According to hybrid DFT (HSE06), zinc incorporated on the zirconium sublattice in monoclinic zirconia (P21/c, #14) (charge -1, spin 1/2, about C1 symmetry, nucleus: O with 3 Zr at 2.07 to 2.18 Å, 2.39 Å from the atom with the most spin) (remark: this charge is never the stable one) has a ¹⁷O A_iso of -31.2 MHz, an A_dip(¹⁷O) (A∥ = A_iso + 2A_dip) of -27.4 MHz, a ¹⁷O quadrupole coupling constant of -2.17 MHz, a η_Q of 0.46, an integrated spin magnetization in the atom's Voronoi volume of 0.163 electrons and a local s-channel spin population (PAW-sphere projection) of 0.005 electrons.
According to hybrid DFT (HSE06), a defect pair of nitrogen incorporated on the oxygen sublattice and hafnium incorporated on the aluminum sublattice in theta-alumina (charge -1, spin 1/2, on the Al site with 6 O at a mean 1.93 Å and the O site with 4 Al at a mean 1.93 Å, about Cs symmetry, nucleus: O with 3 Al at 1.77 to 1.86 Å, 3.4 Å from the atom with the most spin) has a ¹⁷O A_iso of -35.3 MHz, an A_dip(¹⁷O) (A∥ = A_iso + 2A_dip) of -3.44 MHz, a ¹⁷O quadrupole coupling constant of 3.04 MHz, a η_Q of 0.09, an integrated spin magnetization in the atom's Voronoi volume of 0.050 electrons and a local s-channel spin population (PAW-sphere projection) of 0.004 electrons.
According to r²SCAN on HSE06 geometries, C on O's site next to Sc on Hf's site in monoclinic HfO2 (P21/c) (charge +2, spin 1/2, on the O site with 3 Hf at a mean 2.08 Å, about C1 symmetry, nucleus: O with 1 C at 1.42 Å and 3 Hf at 2.20 to 2.56 Å, 1.42 Å from the atom with the most spin) (remark: in a test radical the isotropic part was over 25% off the all-electron value) has a ¹⁷O A_iso of -17.7 MHz and an A_dip(¹⁷O) (A∥ = A_iso + 2A_dip) of -13.0 MHz.
At the PBEsol on HSE06 geometries level, a defect pair of nitrogen incorporated on the oxygen sublattice and silver incorporated on the zinc sublattice in wurtzite zinc oxide (P63mc, #186) (charge +1, spin 1/2, about Cs symmetry, nucleus: O with 4 Zn at 1.95 to 1.99 Å, 4.78 Å from the atom with the most spin, mean of 2 alike) (remark: this charge is never the stable one; the ground state is unsure) shows a ¹⁷O A_iso of 1.76 MHz, an A_dip(¹⁷O) (A∥ = A_iso + 2A_dip) of 0.78 MHz, a ¹⁷O quadrupole coupling constant of -0.81 MHz and an integrated spin magnetization in the atom's Voronoi volume of -0.005 electrons.